Calculations on Mo5O12 (space group R-3c, #167) with r²SCAN+U yield a maximum magnetic moment on an individual atom of 1.63 μB, a saturation magnetic polarisation J_s of 0.00 T and an energy of the lowest non-ferromagnetic order relative to the ferromagnetic state of -29.2 meV per magnetic atom.
With r²SCAN, we obtain for ZrTiFe4 (space group F-43m, #216) a maximum magnetic moment on an individual atom of 2.51 μB, a saturation magnetic polarisation J_s of 0.95 T and a Fermi-level spin polarization magnitude of 8 %.
Calculations on Sc3RhB2 (space group Cm, #8) with r²SCAN (remark: the magnetic order is undecided) yield a maximum magnetic moment on an individual atom of 0.67 μB, a saturation magnetic polarisation J_s of 0.09 T, a Fermi-level spin polarization magnitude of 8 % and an energy of the lowest non-ferromagnetic order relative to the ferromagnetic state of 0.0 meV per magnetic atom.
Calculations on Mn3Ru4Ir9 (space group R-3m, #166) with r²SCAN yield a maximum magnetic moment on an individual atom of 3.59 μB, a saturation magnetic polarisation J_s of 0.00 T, a Fermi-level spin polarization magnitude of 0.00 % and an energy of the lowest non-ferromagnetic order relative to the ferromagnetic state of -174 meV per magnetic atom.
With r²SCAN+rVV10, we obtain for Nb2SeS2 (space group C2) a maximum magnetic moment on an individual atom of 1.10 μB, a saturation magnetic polarisation J_s of 0.00 T and an energy of the lowest non-ferromagnetic order relative to the ferromagnetic state of -17 meV per magnetic atom.
With r²SCAN, we obtain for SrCr3Ga5 (space group P4/nmm, #129) a maximum magnetic moment on an individual atom of 3.42 μB and an energy of the lowest non-ferromagnetic order relative to the ferromagnetic state of -186 meV per magnetic atom.
With GGA-PBEsol, we obtain for CoNi2P (space group I-4, #82) a maximum magnetic moment on an individual atom of 1.17 μB, a saturation magnetic polarisation J_s of 0.00 T, a Fermi-level spin polarization magnitude of 0.00 % and an energy of the lowest non-ferromagnetic order relative to the ferromagnetic state of -20 meV per magnetic atom.
With r²SCAN+U, we obtain for NiPd2O3 (space group Pnma, #62) a maximum magnetic moment on an individual atom of 1.59 μB, a saturation magnetic polarisation J_s of 0.00 T and an energy of the lowest non-ferromagnetic order relative to the ferromagnetic state of -8 meV per magnetic atom.
With r²SCAN+U, we obtain for VO2 (space group P2_1/c, #14) a maximum magnetic moment on an individual atom of 0.80 μB, a saturation magnetic polarisation J_s of 0.35 T and an energy of the lowest non-ferromagnetic order relative to the ferromagnetic state of 31 meV per magnetic atom.
With r²SCAN, we obtain for BeMnF6 (space group Imm2, #44) a maximum magnetic moment on an individual atom of 2.32 μB, a saturation magnetic polarisation J_s of 0.00 T and an energy of the lowest non-ferromagnetic order relative to the ferromagnetic state of -2 meV per magnetic atom.
With r²SCAN, we obtain for Co2HfO6 (space group P-31m, #162) a maximum magnetic moment on an individual atom of 0.58 μB, a saturation magnetic polarisation J_s of 0.26 T, a Fermi-level spin polarization magnitude of 100 % and an energy of the lowest non-ferromagnetic order relative to the ferromagnetic state of 25 meV per magnetic atom.
Calculations on Ti5W3In2 (space group Pmmm, #47) with r²SCAN yield a maximum magnetic moment on an individual atom of 1.12 μB, a saturation magnetic polarisation J_s of 0.00 T, a Fermi-level spin polarization magnitude of 0.00 % and an energy of the lowest non-ferromagnetic order relative to the ferromagnetic state of -91 meV per magnetic atom.
Calculations on MnFe3Ge4 (space group Cm, #8) with r²SCAN yield a maximum magnetic moment on an individual atom of 2.98 μB, a saturation magnetic polarisation J_s of 0.95 T, a Fermi-level spin polarization magnitude of 29 % and an energy of the lowest non-ferromagnetic order relative to the ferromagnetic state of 6.5 meV per magnetic atom.
With r²SCAN, we obtain for TiIn2Sn (space group P2/m, #10) a maximum magnetic moment on an individual atom of 0.79 μB, a saturation magnetic polarisation J_s of 0.00 T, a Fermi-level spin polarization magnitude of 0.00 % and an energy of the lowest non-ferromagnetic order relative to the ferromagnetic state of -24 meV per magnetic atom.
With HSE, we obtain for NaLa2Cu3O6 (space group P4/mmm, #123) a maximum magnetic moment on an individual atom of 0.67 μB, a saturation magnetic polarisation J_s of 0.00 T and an energy of the lowest non-ferromagnetic order relative to the ferromagnetic state of -167 meV per magnetic atom.
Calculations on Ni2Pd3 (space group R-3m, #166) with r²SCAN yield a maximum magnetic moment on an individual atom of 1.11 μB, a saturation magnetic polarisation J_s of 0.00 T, a Fermi-level spin polarization magnitude of 0.00 % and an energy of the lowest non-ferromagnetic order relative to the ferromagnetic state of -6.8 meV per magnetic atom.